| Formula | Space group | Theory | Result |
|---|---|---|---|
| F1 Na3 Se1 | Pm-3m | r²SCAN | average volume of sodium atoms by Bader partitioning 9.1 Å^3; average volume of selenium atoms by Bader partitioning 46.9 Å^3; average volume of fluorine atoms by Bader partitioning 15.8 Å^3 |
| Cu1 O6 Rh1 Te1 | C2/c | r²SCAN+U | average volume of copper atoms by Bader partitioning 9.6 Å^3; average volume of rhodium atoms by Bader partitioning 10.8 Å^3; average volume of tellurium atoms by Bader partitioning 8.8 Å^3; average volume of oxygen atoms by Bader partitioning 11.8 Å^3 |
| Rb3IrO4 | I4/mmm | r²SCAN | average volume of rubidium atoms by Bader partitioning 24.7 Å^3; average volume of iridium atoms by Bader partitioning 19.9 Å^3; average volume of oxygen atoms by Bader partitioning 16.1 Å^3 |
| Ag1 Ge1 Ir1 O6 | C2/c | r²SCAN | average volume of silver atoms by Bader partitioning 14.9 Å^3; average volume of germanium atoms by Bader partitioning 6.2 Å^3; average volume of iridium atoms by Bader partitioning 10.7 Å^3; average volume of oxygen atoms by Bader partitioning 12.0 Å^3 |